When self-trapped holes (a peroxide at charge +2) in amorphous In-Ga oxide (In:Ga = 1:1) (on atoms within a few Å of an O site at the top of the valence band, originally bonded to Ga at 1.91 Å, In at 2.04 Å, In at 2.13 Å) is calculated with HISS (remark: a learned potential made the glass; not checked against measurements, and a related check on crystals missed; one site in one model), the (2+/0) level's depth below the conduction band minimum is 2.42 eV and the (2+/0) level relative to the valence band maximum is 1.37 eV.
We ran transition-state theory on r2SCAN on r2SCAN+rVV10 geometries on one NH3 molecule in amorphous silicon oxycarbide with 9% C and no H (modelled as Si42C10O64) (remark: not checked against measurements; the glass is a bond-switching model; for the intact gas, which may also react with the glass; uncertain by an order of magnitude or more; a real film may be far more permeable; in some cells a lower path may be missing) and found that its log10 permeability in mol/(m s Pa) at 200 °C (dilute-gas limit, median of 5 cells) is -21.3, its log10 permeability in mol/(m s Pa) at 400 °C (dilute-gas limit, median of 5 cells) is -19.4 and its log10 permeability in mol/(m s Pa) at 900 °C (dilute-gas limit, median of 5 cells) is -17.3.
We ran CCSD(T)//ωB97X-D3(BJ) on the gas-phase dissociative electron attachment e⁻ + SrF → Sr + F⁻ (remark: not checked against measurements) and found that its minimum energy thermochemically required for the reaction at 0 K is 2.10 eV.
When the reaction RuO4 → RuO4* (between the inhibitors) at a full inhibitor layer of butanal (bound by butanal → C4H7O* + ½ H2; 3.8 per nm²) on Ru(0001) (clean surface) (simulation cell cross-section 1.57 nm²) is calculated with optB88-vdW//r2SCAN+rVV10 (remark: not checked against measurements; the inhibitors move aside, over an unknown barrier), the reaction energy before product desorption, relative to the separated reactants is -3.30 eV.
When a single P adatom on monolayer MoS₂ is calculated with DFT (PBEsol) (remark: the same calculation in r2SCAN+rVV10 missed its lab check on barriers), the E_a for hopping along the fast-diffusion direction is 0.338 eV.
We ran DFT (PBEsol) on Li₃Tl in Fm3̄m (r2SCAN-relaxed structure) and found that its ⟨v_F⟩ is 8.93 ×10⁵ m/s.
When antipolar orthorhombic (Pbca) HfO2 with Lu on 12.5% of the cation sites and Ta on 12.5% of the cation sites (stress-free, one quasi-random Hf24Lu4Ta4O64 cell) is calculated with DFT (r2SCAN) (remark: not checked against measurements), the energy above the polar orthorhombic phase (Pca2_1) is -14.2 meV per formula unit.
When SOCl₂ on mono-H-terminated Si(100)-(2×1), both dimer atoms carrying one H each (coverage 0.85 per nm², reacted: split into SOCl (on Si) and Cl (on Si), 1 S-Cl bond opened) is calculated with rev-vdW-DF2//r2SCAN+rVV10 (remark: not checked against measurements; other products may be lower), the energy change on reactive adsorption of the gas-phase molecule (negative if exothermic) is -1.69 eV.
When TS1 for Sn–O cleavage by H₂SO₄ in the SnO₂ cluster model Sn(OH)₃-OSn(OH)₃ in aqueous solution (3 further explicit waters, etchant at 1 mol/L, its parts already together, a path on which the metal first binds the new group; at this point: Sn-O forms) is calculated with ωB97M-V/SMD//B3LYP-D4, the Wiberg bond index (WBI) for the Sn-O bond to the departing group is 0.43, the intrinsic atomic orbital (IAO) charge on the Sn center is 2.00 e, the intrinsic atomic orbital (IAO) charge of the departing oxygen is -0.86 e and the Wiberg bond order of the Sn–O bond being formed is 0.05.
When the appearance of Br⁺ from gaseous CFCl₂Br under electron impact (co-products: CFCl₂ + 2 e⁻) is calculated with ωB97M-V//ωB97X-D3(BJ), the minimum energy thermochemically required for the reaction at 0 K is 14.19 eV.
When an isolated Rh⁰–In⁰ atom pair (In → Rh (at rest), vs. E_lab, classical scattering on the repulsive part of V(r), lowest state found) is calculated with scalar-relativistic r2SCAN (remark: not checked against measurements), the nuclear stopping cross-section S_n(E) at E = 212 eV is 551 eV Å², the nuclear stopping cross-section S_n(E) at E = 635 eV is 1060 eV Å², the nuclear stopping cross-section S_n(E) at E = 2116 eV is 1990 eV Å² and the nuclear stopping cross-section S_n(E) at E = 6347 eV is 3290 eV Å².
When the gas-phase oxidative addition IrCp(CO) + H2O → IrHCp(OH)(CO) is calculated with ωB97X-D3(BJ), the net atomic charge of Ir in the product from Hirshfeld population analysis is 0.19 e.
When the N_O defect in amorphous InGaZnO₄ with a low mass density of 5.24 g cm⁻³ (where the host O had bonds of 1.82 Å to Ga, 1.90 Å to Zn and 2.11 Å to In) is calculated with DFT (r2SCAN) (remark: a learned potential made the glass; not checked against measurements, and a related check on crystals missed; a single hole may be bound too weakly; one site in one model; includes a lasting rearrangement of the glass), the effective correlation energy U is 0.89 eV.
When the recoil ejection of O from the surface of rearranged form of α-cristobalite SiO2(101) with NH2 (one trajectory with 12.33 eV imparted along the outward normal to O lying 2.29 Å below the uppermost atom and held to the surface by 2 O-Si bonds, 1.63 nm² surface cell at 0 K) is calculated with r2SCAN molecular dynamics, the potential energy change at 56.78 fs is 10.04 eV, the potential energy change at 70.28 fs is 9.72 eV and the potential energy change at 83.78 fs is 9.42 eV.
We ran rev-vdW-DF2 on the reaction TiCl4* + Si* → TiCl3* + SiCl* on Si-terminated C54-TiSi2(111) and found that its breaking Ti-Cl bond distance at the TS is 2.46 Å, its Cl-Si bond length in the transition state (forming bond) is 2.43 Å, its ν_imag of the transition state (magnitude, slab frozen) is 45 cm⁻¹, its q_Bader(ads) at the TS is -0.75 e and its ΔE_ZPE‡ for the forward reaction is -0.01 eV.
When the reaction [C5H8O2]H* + RuO4 → [C5H8O2]ORuO2(OH)* at a full inhibitor layer of pivalic acid (bound by tBuCOOH + NH2* → C5H9O2* + NH3; 3.4 per nm²) on amorphous Si₃N₄ surface with 4.3 NH₂ nm⁻² and 4.3 NH nm⁻² (simulation cell cross-section 1.16 nm²) is calculated with HSE06-D3(BJ)//r2SCAN+rVV10 (remark: not checked against measurements; its edge-sharing tetrahedra may be unusually reactive; one patch of a glass that a learned potential made; the slab has a lower form), the reaction energy before product desorption, relative to the separated reactants is -1.76 eV.
When a Si atom (bonded to 1 O at 1.88 Å and 3 Si at 2.34 to 2.37 Å; 2.5 Å from the defect's centre; 0.8 Å into the Si from the interface) at interstitial H (charge +1; 1.3 Å into the amorphous SiO2 from the interface) in a stack of SiO2 on Si(110) is calculated with PBEsol ΔSCF on HSE06 geometries (remark: atoms' shifts narrowly missed their lab check; one small model of the interface; the frozen core made Si's shifts 12% too large in test molecules), the Si 2p CLS vs. the same atom with the defect absent is 0.61 eV, the ΔE_B^initial(Si 2p) vs. the same atom without the defect is 0.92 eV and the ΔE_B^final(Si 2p), screening term only, vs. the same atom without the defect is -0.31 eV.
When Si₃Ge (P-4m2) at a substitutional Sb doping level of 1.5×10²¹/cm³ (4.17% of Si positions) (ordered alloy, periodic array of neutral dopants, site beside 2 Si and 2 Ge, at the undoped r2SCAN lattice, site symmetry mm2, no spin-orbit coupling) is calculated with HSE06 on r2SCAN geometries (remark: not checked against measurements; another form is close in energy, and other methods may prefer it), the E_F relative to the CB edge (undoped host, rigid bands, equal number of added electrons) is 0.540 eV and the Fermi-level DOS of the undoped crystal in the rigid-band approximation (RBA) at the same electron density n is 6.8e+21 per eV per cm³.
When one Y atom replacing Hf in the TiN(111)/o-Hf₀.₅Zr₀.₅O₂/TiN(111) structure with 5.6 added O per nm² (2.9 Å from the outermost electrode plane at interface 1, site bonded to 7 O, 6.3×10¹³ cm⁻²) is calculated with hybrid DFT (HSE06) (remark: one site in one model; run without spin), the Bader charge transfer from defect to electrode, in electrons gained by the electrode is -0.41 and the Q_Bader(Y) is 2.18 e.
When aqueous Si(OH)-O at a corner of the prism Si6O9, on the edge between its two triangles, whose other corners bear H (reactant, before attack at the bond written as a dash) is calculated with B3LYP-D4/C-PCM, the r(Si–O_leaving) is 1.629 Å.
We ran harmonic transition-state theory on r2SCAN+rVV10//rev-vdW-DF2 on the reaction Al(hfac)Cl* → Al(hfac)* + Cl* on Al-terminated θ-CuAl2(001) (hfac: hexafluoroacetylacetonate) (remark: the same calculation in rev-vdW-DF2 missed its lab check on barriers) and found that its 200 °C forward rate constant, log10(k/s⁻¹) is 1.4, its 300 °C forward rate constant, log10(k/s⁻¹) is 3.4, its 400 °C forward rate constant, log10(k/s⁻¹) is 4.9 and its 300 °C reverse rate constant per site at unit coverages, log10(k/s⁻¹) is 9.5.
When V_O near the interfaces of a HfO₂/SiO₂ bilayer on Si(001) (0.3 Å into the Si from interface 1, the upper (001) face of Si against SiO2, total charge 0, reaction: Si-Si + NH3 → Si-NH2 + H-Si) is calculated with DFT (r2SCAN) (remark: one path at one site in one model; not checked against measurements), the E_a (forward) is 3.81 eV, the reverse barrier is 1.34 eV and the energy of reaction (final minus initial state) is 2.47 eV.
When monoclinic P21/c HfO₂ with 3.12% cation-site Ca doping and 1.56% of O sites vacant for charge compensation (film constrained in plane to the (001) net of the polar phase, biaxially strained by -2%, own lowest-energy orientation, alloy modeled by one Hf₃₁CaO₆₃ SQS) is calculated with HSE06 on r2SCAN+rVV10 geometries (remark: not checked against measurements), the HOMO offset relative to the polar Pca2_1 film, with levels aligned at the anions is -0.07 eV and the CBM relative to the polar Pca21 film's CBM, anion-aligned is 0.12 eV.
We ran CCSD(T)//ωB97X-D3(BJ) on the gas-phase dissociative electron attachment e⁻ + MoOCl(OEt) → MoOCl + OEt⁻ (remark: not checked against measurements; some of this molecule's thresholds have a large triples correction) and found that its minimum energy thermochemically required for the reaction at 0 K is 2.52 eV.
We ran ωB97M-V//ωB97X-D3(BJ) on the gas-phase dissociation Ga(dmae)⁺ → Ga + dmae⁺ (rearranged) (dmae: 2-dimethylaminoethoxo) (remark: not checked against measurements) and found that its dissociation energy D_0 is 1.64 eV.
When the reaction Hf(Me2amd)* + 3 F* → Hf vacancy + HfF3(Me2amd)(g) (Me2amd = N,N'-dimethylacetamidinate) at a top Hf atom (originally bonded to 6 F) on HfF4(100) (1.52 nm² cell) is calculated with r2SCAN+rVV10 (remark: not checked against measurements), the desorption energy of the volatile etch product is 4.33 eV.
We ran r2SCAN+rVV10 on Y-doped, O-deficient tetragonal ZrO₂ (P42/nmc) with Y on 18.8% of cation sites and compensating vacancies on 4.69% of O sites (σ = 0, single SQS configuration, Zr₂₆Y₆O₆₁) (remark: this method missed its lab check; the polar phase is strongly distorted; a more distorted form of the stress-free polar phase is lower; nearer to cubic than to tetragonal) and found that its energy above the polar orthorhombic phase (Pca2_1) is -74.1 meV per formula unit.
When the TiF₃ + H⁺ dissociation channel of the isolated, rearranged TiHF₃⁺ ion is calculated with ωB97M-V//ωB97X-D3(BJ) (remark: not checked against measurements), the dissociation energy D_0 is 6.41 eV.
We ran CCSD(T)//ωB97X-D3(BJ) on the gas-phase dissociative electron attachment e⁻ + GaFCl → GaCl⁻ + F (remark: not checked against measurements) and found that its minimum energy thermochemically required for the reaction at 0 K is 2.88 eV.
We ran HSE06 on r2SCAN geometries on In2O3 (Ia-3) with La on 3.12% of the In sites (9.5×10²⁰ cm⁻³) (periodic array of neutral dopants, site beside 6 O, at the undoped r2SCAN lattice, site symmetry 2, no spin-orbit coupling) (remark: not checked against measurements; another form is close in energy, and other methods may prefer it) and found that its free-carrier-to-dopant ratio n_free/N_dop (carriers in host bands) is 0.00 and its calculated doped-supercell band gap (filled to empty bands, sampled k-points) is 2.701 eV.
We ran r2SCAN + defect scattering theory on off-center C_Si in RhSi in P2₁3 (remark: not checked against measurements; only the initial slope, as a whole at.% may add far less) and found that its residual resistivity increase per at.% of defects, dilute limit is 95.6 μΩ cm per at.%.
We ran DFT (r2SCAN) on an In atom (neighbours O at 2.06, 2.08, 2.12 and 2.25 Å; H at 1.81 Å; nearest metal In at 3.14 Å; 1.81 Å from the defect) at an O vacancy holding one H (charge -1; as H on metal; the missing O was bonded to 4 In; nearest metals In at 2.2 Å, In at 2.2 Å, In at 2.2 Å, In at 2.3 Å and In at 3.6 Å) in amorphous In-Ga-Zn oxide (In:Ga:Zn = 10:1:1) (remark: not checked against measurements; a learned potential made the glass; it may ionize in a larger cell; metals trap two of the electrons, and in HSE06 such forms are almost never as stable as charge +1; without the cell's charged background, about 0.2 eV higher per unit of positive charge; with the core hole its sign may differ) and found that its In 1s BE shift (initial state only) vs. mean In BE of the defect-free film is 0.13 eV and its initial-state chemical shift of the In 1s XPS binding energy from the same atom's defect-free value is 0.04 eV.